DFT results

Crystal & Space group & System & Theory & Result \\
\hline
trigonal InGa$_2$Al$_3$Sb$_6$ & P3m1, #156 & biaxial ε$_∥$ = -2%, (11-20) plane & r²SCAN+SOC & energy relative to the unstrained cell 8.555 meV/atom; mean in-plane stress, positive in tension -2.306 GPa \\
Mn2InB2 & Cmmm & - & PBEsol+SOC & density of states within about 0.4 eV of the Fermi level 0.739 states/eV per atom \\
cubic AuCuSb & F-43m, #216 & lattice fixed to that of AuSnSb & HSE06 hybrid DFT & lowest optical phonon at the zone centre (negative if imaginary) -50.61 cm⁻¹ \\
rhombohedral AuRhS$_2$ & R-3m, #166 & - & r2SCAN meta-GGA & elastic constant C13 92.08 GPa; elastic constant C33 328.1 GPa; elastic constant C44 19.95 GPa; Poisson's ratio (Hill average) 0.357; longitudinal speed of sound in a polycrystal 4.552 km/s; transverse speed of sound in a polycrystal 2.144 km/s \\
trigonal Hg$_4$S$_3$Te & P3m1, #156 & - & GGA-PBEsol & formation energy -0.15 eV per atom \\
tetragonal NbRu$_3$ & I4/mmm, #139 & - & PET-OMat-S (machine-learned potential) & formation energy -0.06 eV per atom \\
trigonal Mg$_3$Hg$_3$S$_4$Se$_2$ & P3m1, #156 & - & GGA-PBEsol & lowest optical phonon at the zone centre (negative if imaginary) 18.73 cm⁻¹ \\
bcc Sr & - & - & BLYP & density of states within about 0.2 eV of the Fermi level 0.832 states/eV per atom; mean Fermi velocity 3.244 10⁵ m/s \\
orthorhombic InGaAs$_2$O$_8$ & Immm, #71 & - & HSE06 hybrid DFT & calculated band gap 2.42 eV \\
rhombohedral RbYTe$_2$ & R3m, #160 & - & GGA-PBEsol & shear modulus (Hill average) 17.02 GPa; Young's modulus (Hill average) 42.95 GPa; elastic constant C11 51.67 GPa; elastic constant C12 19.57 GPa; elastic constant C13 18.04 GPa \\
CsCuCdSe2 & Cmme & - & r2SCAN meta-GGA & static dielectric constant 9.7 \\
Sn5Ge4Pb3 & P3m1 & - & SCAN+rVV10 & formation energy 0.13 eV per atom \\
tetragonal LiCuSc$_2$Se$_4$ & I-42m, #121 & - & r2SCAN meta-GGA & static dielectric constant 9.0 \\
orthorhombic YInTe$_2$ & Amm2, #38 & - & GGA-PBEsol & volume 27.7 Å³ per atom \\
monoclinic Cs$_2$RbKCl$_4$ & P2/m, #10 & - & r²SCAN+D3(BJ) & mean electronic relative permittivity 2.329; long-wavelength refractive index (mean over directions) 1.526 \\
tetragonal TaNb$_7$ & P4/mmm, #123 & lattice fixed to that of TaW$_7$ & HSE06 hybrid DFT & calculated band gap 0.00 eV \\